Simulation summary

When the defect pair of titanium and off-center fluorine, each replacing one molybdenum atom, in cubic molybdenum in #229 (108-site supercell, pair separation 2.06 Å, lattice-site separation 3.15 Å, 4 common host neighbors, F coordinated by 4 Mo) is calculated with r²SCAN, the nearest F–Mo separation is 2.33 Å and the distance of the fluorine atom from its nominal lattice position is 1.19 Å.